Calculated properties

## titanium gallium silicide (Ti₂GaSi) (P6₃/mmc, no. 194)
DFT-PBE results
heat of formation: -0.3 eV/atom